First-principles data

Q: What does DFT (LDA) give for a (110) film of CdO (about 11 Å thick) (remark: doubtful)?
A: The work function is 5.2 eV.

Q: What does DFT (PBEsol) give for the Fe-Pt-Ni compound Fe3Pt2Ni in P4/mmm, No. 123?
A: The energy of formation is -0.1 eV/atom.

Task: estimate the DFT (PBEsol) result for La3SeO3 in R-3, No. 148.
Answer: bulk modulus 85 GPa

Q: What does BLYP give for GaPbIO6 in P312?
A: The hole mass (harmonic mean over directions) is 0.666 m_e.

Q: What does DFT (LDA) give for a 2D form of Ga6Te3SeS2 in Cm, No. 8 (1L nanosheet) (remark: doubtful: it includes the strain energy of another functional's geometry)?
A: The energy of formation is -0.4 eV/atom.

Task: estimate the DFT (r2SCAN) result for the neutral He interstitial in scandium copper sulfide Sc5CuS8 in F-43m, No. 216 (relative to the pure elements, supercell of 28 atoms).
Answer: defect formation energy 0.5 eV

Q: What does rVV10 give for a neutral Te vacancy (site 1 of 3) in Sb3AsTe3 in C2/m (42-atom cell)?
A: The density of states within about 0.4 eV of the Fermi level is 0.241 states/eV per atom.

Task: estimate the DFT (r2SCAN) result for the zirconium titanium niobium nitride Zr2Ti4NbN7 in Immm, No. 71.
Answer: density of states within about 0.4 eV of the Fermi level 0.410 states/eV per atom

Task: estimate the vdW-DF-cx result for a neutral F interstitial in LiCaGaF6 in P312 (27-atom cell).
Answer: calculated widest gap near the Fermi level 4.878 eV and calculated gap between filled and empty levels 1.317 eV

Task: estimate the SOGGA11 result for substitutional Li on the Au site in Y-Au-Ga compound YAuGa6 in P4/mmm, No. 123 (1 of 4 replaced).
Answer: density of states within about 0.4 eV of the Fermi level 0.269 states/eV per atom

Task: estimate the MACE-MPA-0 (machine-learned potential) result for substitutional S on the N site in lithium cerium nitride Li2CeN2 in P-3m1, No. 164 (1 of 12 replaced).
Answer: substitution energy -0.8 eV

Task: estimate the DFT (PBEsol) result for the hafnium titanium vanadium nitride Hf2TiVN4 in R-3m, No. 166.
Answer: lattice constant a 3.088 Å and lattice constant c 29.62 Å